Simulation summary

PET-MAD-S 1.6 (machine-learned potential) predicts that zinc blende aluminium phosphide has an E_f of -0.74 eV atom⁻¹. Measurements on it find a formation enthalpy of -164.4 kJ/mol (zincblende, 298.15 K).
GGA-PBE gives AuSbO4 [C2/c] (remark: doubtful) an E_f of -0.76 eV atom⁻¹.
PBE+D3(BJ) predicts that Nb2WMoS8 [No. 156] has an E_f of -1.07 eV atom⁻¹.
SevenNet-l3i5 (machine-learned potential) gives Sr2Cu3NiAs4 [C222] an E_f of -0.55 eV atom⁻¹.
r²SCAN gives LaAsTe [Pnma] an E_f of -1.52 eV atom⁻¹.
GGA-PBE gives Sn2CSi [No. 156] an E_f of 0.68 eV atom⁻¹.
GGA-PBE predicts that ZnCd2Sb2P4 [No. 111] has an E_f of 0.17 eV atom⁻¹.
PET-MAD-S 1.6 (machine-learned potential) gives CuIn2S4 [Fd-3m] an E_f of -0.61 eV atom⁻¹.